DFT results

r2SCAN run on Ni2Al3 (P-3m1), Ca_Al defect, most favorable crystallographically distinct site finished: q_Bader(Ca) = 1.20 e, μ(Ca) = 0 μ_B, defect relaxation volume = 13.6 Å³, minimum Ca-Ni distance = 2.49 Å, minimum Ca-Al distance = 2.87 Å
r2SCAN run on Ru2Al3 (I4/mmm), Ca diffusion by exchange with a vacancy, substitutional on the Ru site, paired with V_Ru finished: net Bader charge of the Ca atom in the transition state = 1.13 e, magnetic moment of Ca at the transition state = 0 μ_B, transition-state relaxation volume = 18.6 Å³, shortest Ca-Al interatomic distance at the saddle point = 2.70 Å, shortest Ca-Ru interatomic distance at the saddle point = 2.85 Å
r2SCAN run on monoclinic HfO2 (P2_1/c), Ca_Hf-F_i, charge -3, atom: Ca with 7 O at 2.23 to 2.47 Å and 1 F at 2.47 Å, part of the defect finished: ground-state Bader charge of Ca = 1.58 e